- clean GaN(10$\bar{1}$0) surface, reaction AlCl3(g) → AlCl2* + Cl* (dissociative adsorption; AlCl2 goes to the N atom and Cl to the Ga atom) at two top atoms that surface each other across a trough (bare Ga and bare N), 1.32 nm² cell: transition-state theory on r2SCAN+rVV10 (remark: this method missed its lab check on barriers) lg(k/s⁻¹), adsorbed state → TS, at 700 °C 10.9, lg(k/s⁻¹), adsorbed state → TS, at 900 °C 11.1, lg(k/s⁻¹), adsorbed state → TS, at 1100 °C 11.3